DFT results

When Bi migration by the vacancy mechanism in ZrN (space group Fm-3m) (on Zr's site, paired with a vacancy of Zr) is calculated with RPBE on r2SCAN geometries (remark: the same calculation in r2SCAN missed its lab check), the diffusion activation energy at constant vacancy concentration is 3.65 eV.

We ran r2SCAN meta-GGA on Hf migration by the vacancy mechanism in NiAl (space group Pm-3m) (starting from Hf on Ni's site and a vacancy of Ni, whose lowest pair has Hf moved to Al's site) (remark: not checked against measurements; an upper bound; activation energies built on it missed their lab check) and found that its migration energy for three-dimensional diffusion is 2.77 eV and its highest saddle-point energy for solute jumps, relative to the most stable solute–vacancy pair is 1.18 eV.

We ran HSE06+D3(BJ)//r2SCAN+rVV10 on Mg_2 on hydroxylated m-HfO2(-111) (2.3 terminal and 2.3 bridging OH groups per nm²) (most stable cluster geometry obtained, surface reaction not included) (remark: the same calculation in r2SCAN+rVV10 missed its lab check; may include a change of the surface itself) and found that its island binding energy per atom with respect to well-separated adatoms (> 0 if bound) is 0.32 eV, its energy cost of splitting off one atom as an isolated adatom is 0.64 eV and its Eb = (E_slab + n E_atom − E_cluster/slab)/n is 1.06 eV.

When Cd diffusing by the vacancy mechanism in Ti2AlN (space group P6_3/mmc) (Al-site substitutional–vacancy pair, vacancy also on the Al site) is calculated with optB86b-vdW on r2SCAN geometries (remark: the same calculation in r2SCAN missed its lab check), the diffusion activation energy at constant vacancy concentration is 0.67 eV.

We ran PBEsol on HSE06 geometries on a Pt_Ti center in rutile (TiO2) (charge -1, spin 1/2, about D2h symmetry) and found that its sum of O atomic spin populations is 0.14 electrons, its sum of Pt atomic spin populations is 0.31 electrons and its sum of Ti atomic spin populations is 0.55 electrons.

When Be interstitial migration in HfB2 (space group P6/mmm) is calculated with r2SCAN meta-GGA (remark: not checked against measurements; may not be converged with the cell's size), the transition-state solution energy of Be, highest saddle, vs. elemental bulk Be is 7.98 eV.

We ran r2SCAN+rVV10 on a cluster of 6 Zn atoms on adsorbate-free Si(100) in the p(2×2) buckled-dimer reconstruction (lowest-energy structure lying parallel to the surface) and found that its r_min(Zn-Zn) within the cluster is 2.41 Å, its closest contact with a surface Si atom is 2.36 Å, its qB(cluster) is 0.92 e, its sum of the Hirshfeld spin moments of the cluster atoms is 0.0 Bohr magnetons and its cluster–support adhesion energy, E_adh (gas-phase cluster fixed in the adsorbed geometry as reference, positive for binding) is 9.85 eV.

When interstitial O near the interface of amorphous ZrO2 on amorphous Al2O3 (5.3 Å into the amorphous ZrO2 from interface 1, bonded to 1 O + 2 Zr at charge +2, bonded to 3 Zr at charge -2) is calculated with HSE06 hybrid DFT (remark: one site in one model; this method missed its lab check), the A_iso(17O) of the atom with the highest spin population, q = +1 is -45.8 MHz.

When an ordered monolayer of the thiol C10H5F17S (R-SH → RS* + H*, R = 1H,1H,2H,2H-perfluorodecyl, H* on a surface anion) on uncovered (0001) surface of the hexagonal phase of La2O3 (3.74 × 10¹⁴ molecules/cm², 2 per cell) is calculated with r2SCAN+rVV10 on rev-vdW-DF2 geometries (remark: this kind of calculation missed its lab check; such changes were mostly too negative; includes a rearrangement of the surface), the WF shift vs. uncoated substrate (flat-band vacuum-level step) is 1.38 eV.

When the Ge–H bond-breaking reaction of GeH2(SiH3)–H, a cluster model for SiGe, with NH2O⁻(aq) (3 additional explicit H₂O, etchant at 1 mol L⁻¹, associative reaction path) is calculated with LC-ωPBE-D3(BJ)/SMD//B3LYP-D4 (remark: this method missed its lab check; the change with temperature is unreliable; ωB97M-V's barriers for Ge and SiGe are far above those from measured etch rates), the log10 of the Eyring rate constant per bond (s⁻¹) at 80 °C and 1 M etchant is -7.4.

We ran r2SCAN with a full core hole on an O atom (of a hydroxyl; neighbours Ga at 1.90 Å (which has 4 O), Ga at 2.04 Å (5 O); H at 0.982 Å; 0.98 Å from the defect) at interstitial H (charge +1; as a hydroxyl; nearest metals Ga at 2.3 Å, Ga at 2.4 Å, Ga at 2.6 Å, Zn at 2.6 Å and Ga at 3.1 Å) in amorphous Ga-Zn oxide (Ga:Zn = 5:1) (remark: such values missed their lab check; a learned potential made the glass) and found that its O K-edge NEXAFS onset shift referenced to the same atom without the defect is 1.53 eV and its O K-edge NEXAFS centroid shift referenced to the same atom without the defect is 0.80 eV.

We ran HSE06 on r2SCAN geometries on a Zn atom (bonded to 4 O at 1.88 to 2.04 Å) in amorphous In-Zn oxide (In:Zn = 1:3) (defect-free, quenched sample 6) (remark: such values missed their lab check; a learned potential made the glass) and found that its nuclear quadrupole coupling constant C_Q of ⁶⁷Zn is 17.1 MHz.

We ran optB86b-vdW on r2SCAN geometries on K diffusing by the vacancy mechanism in Ni2Si (space group Pnma) (substitutional on the Ni site, paired with a Ni vacancy, b < a < c setting) (remark: the same calculation in r2SCAN missed its lab check; an upper bound) and found that its diffusion activation energy at constant vacancy concentration is 1.02 eV.

When an Al_i center in w-AlN (total magnetization (μB): 0 for q = +3, 1 for q = +2, metastable minimum for q = +2) is calculated with HISS (remark: one charge is never the lowest (negative U); one vibration describes it poorly; such values missed their lab check), the Huang–Rhys factor on the q = +3 potential energy surface, starting from the q = +2 structure is 47, the effective phonon energy ħΩ in charge state +3, along the +3/+2 configuration coordinate is 37 meV, the Huang–Rhys factor on the q = +2 potential energy surface, starting from the q = +3 structure is 46, the effective phonon energy ħΩ in charge state +2, along the +3/+2 configuration coordinate is 32 meV, the emission FWHM at 0 K for electron capture in charge state +3 is 0.40 eV and the luminescence band width at 0 K for capture of a hole by the defect with charge +2 is 0.48 eV.

When the band of the antisymmetric N-H stretch of weakly hydrogen-bonded NH2 bonded to Si (3 modes per cell) at the reacting site before the step N-H* + RuCp2 → N-Ru(C5H5)* + CpH on (0001) surface of β-Si3N4 bearing 6.0 NH2 and 6.0 NH per square nanometer (A_cell = 1.5 nm²) is calculated with rev-vdW-DF2 (remark: not checked against measurements), the IR band intensity per simulation cell (electric field along the surface normal) is 11 km/mol.

We ran ωB97M-V/SMD//B3LYP-D4 on the second intermediate in the aqueous cleavage of the In-O bond of InF2(H2O)-OIn(OH)2(H2O) (a cluster model of In2O3) by H2O2 (keeping its O-O bond) (3 further explicit waters, etchant at 1 mol/L, a path on which the metal first binds the new group; at this point: with the bond whole and a new group other than water on the metal) and found that its WBI of the In–O bond to the leaving group is 0.37, its intrinsic atomic orbital partial charge on the central indium atom is 1.60 e and its intrinsic atomic orbital (IAO) charge of the departing oxygen is -0.90 e.